The B–B complex (B_C–B_C) in 3C-SiC (F-43m, #216) (3C polytype, charge -1, spin 1/2, about C2v symmetry, nucleus: C with 4 Si at 1.88 to 1.89 Å, 6.19 Å from the atom with the most spin, mean of 2 alike) was studied in HSE06, where its isotropic ¹³C hyperfine coupling constant equals 2.07 MHz, its dipolar ¹³C hyperfine coupling constant T (A∥ = a_iso + 2T) equals 1.24 MHz, its Voronoi spin population of the atom equals 0.010 electrons and its spin-up minus spin-down p occupation in the atom's PAW sphere equals 0.006 electrons. Within DD-PBE0 on HSE06 geometries, a substitutional Cr dopant in diamond (C) (charge 0, spin 1, about Td symmetry, nucleus: C with 4 C at 1.50 to 1.56 Å, 2.57 Å from the atom with the most spin, mean of 12 alike) is found to have an isotropic ¹³C hyperfine coupling constant of 13.6 MHz, a dipolar ¹³C hyperfine coupling constant T (A∥ = a_iso + 2T) of 1.61 MHz and a Voronoi spin population of the atom of 0.016 electrons.